First-principles data

At the r2SCAN shifted to the HSE06 gap level, CaPdNpO6 (P-31c) shows a zero-frequency electronic refractive index of 2.27, an electronic dielectric constant of 5.17, a refractive index at a wavelength of 589 nm of 2.38, an optical birefringence (λ → ∞) of 0.270, a double refraction for 589 nm light of 0.320 and a V_d of 15.

According to r2SCAN+U shifted to the HSE06 gap, triclinic MgSc2VO6 (#1) has a zero-frequency electronic refractive index of 2.05, an electronic dielectric constant of 4.22, a refractive index at a wavelength of 589 nm of 2.11, an optical birefringence (λ → ∞) of 0.119, a double refraction for 589 nm light of 0.131 and a V_d of 23.

According to r2SCAN+U shifted to the HSE06 gap, tetragonal BiCrHfO6 (#102) has a zero-frequency electronic refractive index of 2.25, an electronic dielectric constant of 5.04, a refractive index at a wavelength of 589 nm of 2.36, an optical birefringence (λ → ∞) of 0.193, a double refraction for 589 nm light of 0.220 and a direct absorption edge (α = 1 μm⁻¹) of 2.71 eV.

At the r2SCAN+rVV10 shifted to the HSE06 gap level, trigonal Mg2IBr3 (#164) shows a zero-frequency electronic refractive index of 1.90, an electronic dielectric constant of 3.59, a refractive index at a wavelength of 589 nm of 1.94, an optical birefringence (λ → ∞) of 0.022, a double refraction for 589 nm light of 0.024 and a V_d of 32.

According to r2SCAN shifted to the HSE06 gap, orthorhombic Fr3Pt2O4 (#63) has a zero-frequency electronic refractive index of 2.80, an electronic dielectric constant of 7.85, a refractive index at a wavelength of 589 nm of 1.46, an optical birefringence (λ → ∞) of 1.774, a double refraction for 589 nm light of 2.167 and a direct absorption edge (α = 1 μm⁻¹) of 1.05 eV.

At the r2SCAN+rVV10 shifted to the HSE06 gap level, monoclinic K2AcScTe4 (#10) shows a zero-frequency electronic refractive index of 2.50, an electronic dielectric constant of 6.24, a refractive index at a wavelength of 589 nm of 2.89, an optical birefringence (λ → ∞) of 0.197, a double refraction for 589 nm light of 0.412 and a direct absorption edge (α = 1 μm⁻¹) of 2.41 eV.

According to r2SCAN shifted to the HSE06 gap, monoclinic LaGd3S6 (#11) has a zero-frequency electronic refractive index of 2.51, an electronic dielectric constant of 6.29, a refractive index at a wavelength of 589 nm of 2.69, an optical birefringence (λ → ∞) of 0.027, a double refraction for 589 nm light of 0.033 and a direct absorption edge (α = 1 μm⁻¹) of 2.56 eV.

According to r2SCAN shifted to the HSE06 gap, tetragonal Rb4Au2O (#139) has a zero-frequency electronic refractive index of 1.98, an electronic dielectric constant of 3.93, a refractive index at a wavelength of 589 nm of 2.16, an optical birefringence (λ → ∞) of 0.106, a double refraction for 589 nm light of 0.495 and a direct absorption edge (α = 1 μm⁻¹) of 1.40 eV.